Simulation summary

1. Y5Si2Te2 (Cmce): r2SCAN meta-GGA density ρ 5.39 g cm⁻³, energy relative to competing phases 45 meV/atom, cohesion energy 4.98 eV/atom, Fermi-level density of states 0.60 per eV per atom
2. SrMg2In2 (I4/mmm): RPBE energy of adsorption of OH (GGA-RPBE) -1.15 eV, E_ads(Cl) from RPBE -1.83 eV, RPBE adsorption energy of Cl relative to that of OH -0.678 eV
3. MgCd₃Zn₈Te₁₂ (P1): HSEsol theoretical SOC-corrected band gap 1.76 eV, density ρ 5.62 g cm⁻³, energy relative to competing phases 7 meV/atom
4. ThIrGa(101̄0) (P6̄2m): r2SCAN meta-GGA surface formation energy 1.49 J m-2
5. Cs₃Au₂(101) (Pnma): r2SCAN meta-GGA workfunction 1.81 eV
6. LiAgV2O4F4 (P2/c), neutral O vacancy, O-rich: HSE06+D3 formation energy 2.24 eV
7. TmTe (Fm3̄m): r2SCAN+rVV10 (remark: 4f moments left out) net spin moment 0.00 μB per atom
8. CaF2-type CoSi₂, B in an interstitial position (Bᵢ): r2SCAN meta-GGA B-induced change in net cell magnetic moment (one atom added) 0.00 μB
9. Ag2ZnIn2S5 (C2), (30-2) surface: r2SCAN meta-GGA surface formation energy 0.50 J m-2
10. orthorhombic PbZrO₃: HSE06 hybrid DFT theoretical Eg^dir 3.86 eV, theoretical SOC-corrected band gap 3.57 eV
11. orthorhombic CaVO₃(121): DFT (PBEsol) workfunction 3.96 eV
12. CuNbO3F (P-1): r2SCANh theoretical Eg^dir 3.43 eV, density ρ 4.98 g cm⁻³, energy relative to competing phases 4 meV/atom